Q: What does r2SCAN meta-GGA give for MgZn3Al2 [C2/c]?
A: The wavelength of the reflectance dip is 570 nm and the reflectance at the dip is 78 %.

Task: estimate the r2SCAN meta-GGA result for BaIrCuAl5 [Imm2].
Answer: N(E_F) including spin-orbit coupling 0.28 per eV per atom

Q: What does r²SCAN+rVV10 give for Sr3LaTe4 [Cmmm]?
A: The L* is 46, the a* is 0.00, the CIE b* is -12 and the CIE 1976 a,b chroma is 12.

Task: estimate the r²SCAN+U result for Sr3NiFe2O9 [P-3m1].
Answer: compression modulus 149 GPa

Task: estimate the r²SCAN+SOC result for cubic K2SiF6.
Answer: VB split-off energy 0.033 eV, SOC-induced valence-band spin splitting 0.00 meV, valence-band spin-splitting constant 0.00 eV Å, conduction-band spin splitting 0.00 meV and conduction band spin splitting parameter α_c 0.00 eV Å

Q: What does r2SCAN meta-GGA give for Zr4C2BiP [P-6m2]?
A: The resistivity–mean free path product along the worst axis is 74.8 ×10⁻¹⁶ Ω m².

Task: estimate the r²SCAN+SOC result for LaOSe [Cmce].
Answer: SOC-induced valence-band spin splitting 0.00 meV, valence-band spin-splitting constant 0.00 eV Å, conduction-band spin splitting 0.00 meV and conduction band spin splitting parameter α_c 0.00 eV Å

Q: What does r2SCAN meta-GGA give for La2PdPt3Al2 [P3m1]?
A: The density of states at the Fermi level is 0.46 per eV per atom.

Task: estimate the r2SCAN meta-GGA result for Dy2O3 [R-3c].
Answer: average Dy Bader charge 2.16 e and average O Bader charge -1.44 e

Q: What does r2SCAN meta-GGA give for EuAuAl [Pnma]?
A: The mean Eu Bader volume is 20.1 Å³, the mean Au Bader volume is 33.7 Å³ and the mean Al Bader volume is 13.3 Å³.

Task: estimate the r2SCAN meta-GGA result for V5Ru6Ge [P2/m].
Answer: plasma energy 1.70 eV, square root of the mean-square Fermi velocity 1.74 ×10⁵ m/s, interconnect figure of merit ρλ 32.9 ×10⁻¹⁶ Ω m², min. plasma freq. 1.32 eV, maximum plasma frequency 2.19 eV and ρ_0λ along the best axis 22.5 ×10⁻¹⁶ Ω m²

Q: What does r2SCAN meta-GGA give for Zr3TcZn2 [P4/mmm]?
A: The mean Zr Bader volume is 15.6 Å³, the mean Tc Bader volume is 22.8 Å³ and the mean Zn Bader volume is 19.9 Å³.